{"formula": "WMoNi4", "sg": "#12", "case": "(100) surface, t_film = 7.6 Å", "xc": "PET-OMat-S (machine-learned potential)", "surface energy [J/m²]": 2.49}
{"formula": "hcp Fe", "sg": "P63/mmc", "case": "(0001) surface, 3.8 Å film", "xc": "EAM (force field)", "surface energy [J/m²]": 2.27, "experiment": "Fe (Im-3m): mean surface energy = 2.17 J/m²"}
{"formula": "Sn3GeSe4", "sg": "#221", "xc": "LDA", "volume [Å³ per atom]": 24.4}
{"formula": "Bi2Sb6SeSTe10", "sg": "#6", "xc": "PET-OMAD-S+D3(BJ) (machine-learned potential)", "formation energy [eV per atom]": -0.18}
{"formula": "Mg2STe", "sg": "P3m1", "case": "Br substituting for Te, 11.1% Br", "xc": "LDA", "lattice constant a [Å]": 4.241, "lattice constant c [Å]": 6.905, "mean distance from the doped site to its 4 nearest neighbours [Å]": 2.861, "change in volume per atom [%]": 0.439}
{"formula": "HfTiO4 (hafnium titanate)", "sg": "#18", "case": "(010) surface, t_film = 7.6 Å", "xc": "GGA-PBE", "ionization energy [eV]": 6.47}
{"formula": "LiI", "sg": "Fm-3m", "case": "(001) surface, 11.8 Å film", "xc": "HSE06@PBE", "ionization energy [eV]": 6.61, "experiment": "LiI (Fm-3m): ionisation energy = 7.3 eV (photoemission threshold)"}
{"formula": "ZnSiH6", "sg": "Imma", "case": "neutral Zn vacancy, 32-atom cell, from the pure elements", "xc": "PET-OMat-S (machine-learned potential)", "formation energy [eV]": 2.04}
{"formula": "Sc2Se2Te", "sg": "R3m", "case": "neutral Se vacancy (6-fold site), under -1% of biaxial strain in the (0001) plane, 35-atom cell, from the pure elements", "xc": "MACE-MPA-0+D3(BJ) (machine-learned potential)", "formation energy [eV]": 4.22}
{"formula": "LaCoSi", "sg": "#129", "case": "(100) surface, t_film = 10.1 Å", "xc": "GGA-PBE", "magnetic moment [μB per atom]": 0.00}
{"formula": "InAlAsP", "sg": "#8", "xc": "GW (G0W0 from PBE)", "calculated band gap [eV]": 1.77}
{"formula": "FeSb2 (iron diantimonide)", "sg": "#58", "case": "(010) surface, t_film = 6.4 Å", "xc": "GGA-PBEsol", "remark": "doubtful", "density of states within about 0.2 eV of the Fermi level [states/eV per atom]": 0.682}
{"formula": "LaYTa2O8", "sg": "C2", "case": "neutral Ta vacancy (site 1 of 2), 24-atom cell, from the pure elements", "xc": "AM05", "remark": "doubtful: it includes the strain energy of another functional's geometry", "formation energy [eV]": 17.19}
{"formula": "Ti2Zr3Al", "sg": "#155", "case": "neutral Ti on the Zr site, 24 atoms per supercell", "xc": "GGA-PBEsol", "density of states within about 0.4 eV of the Fermi level [states/eV per atom]": 1.212}
{"formula": "CoNi3H4", "sg": "#221", "xc": "GGA-PBEsol", "formation energy [eV per atom]": -0.09}
{"formula": "SnGe", "sg": "#186", "xc": "rev-vdW-DF2", "volume [Å³ per atom]": 30.3}